Simulation summary

Crystal; Case; Theory; Remark; Result
near-interface S–H complex (S on the Si site) in SiO2/Si(001); located in Si, interface 1 at a distance of 4.0 Å; HISS; "one site in one model; not checked against measurements"; "H binding energy at fixed charge state q = +1 (free-atom reference, positive = bound) 2.95 eV; H binding energy at fixed charge state q = 0 (free-atom reference, positive = bound) 2.75 eV; H binding energy with respect to the isolated atom, Fermi energy at the valence-band edge of Si (positive if binding is favourable) 2.67 eV; H binding energy with respect to the isolated atom, Fermi energy at the centre of the Si band gap (positive if binding is favourable) 2.95 eV; H binding energy with respect to the isolated atom, Fermi energy at the conduction-band edge of Si (positive if binding is favourable) 2.76 eV"
Si on Ga's site with added H near the interface of Al2O3 on cation-terminated In0.5Ga0.5As(001); 3.7 Å below interface 1 on the In0.5Ga0.5As side, top Al2O3/cation-terminated In0.5Ga0.5As(001) interface; HISS; "one site in one model; the passivant doesn't stay bonded at the defect; includes a wider rearrangement of the stack; not checked against measurements"; "H binding energy Eb (free-atom reference, EF at the In0.5Ga0.5As VBM, positive = bound) 2.00 eV; binding energy with respect to free atomic hydrogen for a mid-gap Fermi level in In0.5Ga0.5As (positive means favourable) 1.58 eV"